Formula	Symmetry	Case	Functional	Remark	Result
bismuth telluride (Bi<sub>2</sub>Te)	P-3m1	-	r²SCAN+D4	-	volume 35 Å³ per atom
Cs-Au-Bi compound CsAu<sub>2</sub>Bi<sub>2</sub>	I4/mmm	wavelength: 1550, thickness: 10	PBE	-	chroma C* 12; share of sunlight that a flat surface absorbs 47 %; transmittance of daylight through a film 10 nm thick 41 %; width of the hyperbolic range of photon energy 0.00 eV; contrast of the reflectance between polarisations at 1550 nm 20 points
lithium scandium rhodium germanide (LiScRhGe)	F-43m	-	anisotropic Eliashberg theory in PBEsol	-	superconducting temperature by anisotropic Eliashberg theory 1.7 K
Ti-Nb-Al compound TiNbAl<sub>2</sub>	P4/mmm	-	r²SCAN, from the Fermi surface	-	mean plasma frequency 5.26 eV
CeZr2O6	Pca21	-	PBEsol	-	computed least direct gap 2.09 eV
Mg-Pt-Zn compound Mg<sub>2</sub>PtZn	Fm-3m	-	r²SCAN+rVV10	-	volume 16 Å³ per atom
AuBiAs<sub>6</sub>P<sub>8</sub>	Pnma	-	r2SCAN	-	volume 25 Å³ per atom
cesium copper palladium sulfide (Cs<sub>3</sub>CuPdS<sub>4</sub>)	Cmc2<sub>1</sub>	-	r2SCAN	-	formation energy -0.9 eV per atom
calcium indium antimonide (Ca<sub>4</sub>InSb)	Pmn2<sub>1</sub>	-	r2SCAN	-	density 3.38 g/cm³; energy above competing phases 21 meV/atom; cohesive energy 2.97 eV/atom
Y2IrI2	P-3m1	-	LDA	-	volume 29 Å³ per atom
Ca<sub>3</sub>GeSe<sub>2</sub>S<sub>2</sub>	Cm	-	r2SCAN	-	electron mass in the lightest direction 0.12 mₑ; electron mass in the heaviest direction 0.54 mₑ; density-of-states mass of the electrons 0.29 mₑ; electrons' distance to the next band at their edge 0.44 eV; electrons' least distance to the next band, among the states near their edge 0.40 eV; distance from the electrons' edge to the other spin's 0.00 eV
actinium aluminum nitride (Ac<sub>3</sub>AlN)	P4/mbm	-	r2SCAN	-	formation energy -0.7 eV per atom
sodium copper sulfide (NaCu<sub>2</sub>S<sub>2</sub>)	R-3m	-	r²SCAN+rVV10	-	width of the clear window above the lowest plasmon 0.94 eV; width of the hyperbolic range of photon energy 1.61 eV; chroma C* 45; lightness L* 47; redness a* 44; yellowness b* 7
sodium strontium arsenide (NaSrAs)	P-62m	-	r2SCAN	-	magnetic moment 0.0 μB per atom
IrReAs<sub>2</sub>Te<sub>2</sub>	P2<sub>1</sub>	-	r²SCAN+rVV10	without LO-TO splitting	highest zone-center phonon 258 cm⁻¹
K2ZnO2	Ibam	-	HSE06	-	magnetic moment 0.0 μB per atom
trigonal Zn$_3$CsPI$_4$	P3m1	temperature: 300	Boltzmann equation in PET-MAD, on a structure that the potential relaxed and DFT didn't	-	mean width of the phonons, as a share of their frequency, at 300 K by the Boltzmann equation in a learned potential 11.5 %
NaBaCuO3	P2/m	-	HSE06	-	computed least direct gap 2.58 eV
lithium thallium telluride (LiTlTe<sub>2</sub>)	I-42d	-	r²SCAN+rVV10	without LO-TO splitting	highest zone-center phonon 338 cm⁻¹
sodium beryllium fluoride (NaBeF<sub>3</sub>)	C2/c	-	r²SCAN+rVV10	-	computed band gap 7.7 eV
sodium cadmium telluride (Na<sub>6</sub>CdTe<sub>4</sub>)	P6<sub>3</sub>mc	-	r²SCAN+rVV10	without LO-TO splitting	highest zone-center phonon 207 cm⁻¹
nickel palladium indium antimonide (NiPdInSb)	P3m1	-	r2SCAN	-	formation energy -0.3 eV per atom
titanium niobium sulfide (TiNbS<sub>6</sub>)	Cm	-	r²SCAN+D4	-	volume 19 Å³ per atom
RbKPdTe2	Imm2	-	r²SCAN+rVV10	-	density 4.54 g/cm³; energy above competing phases 42 meV/atom; cohesive energy 3.13 eV/atom